Q: What does PBEsol give for rhombohedral Bi1 Cl6 In1 in R-3, No. 148 (remark: without LO-TO splitting)?
A: The top optical phonon is 293 cm⁻¹.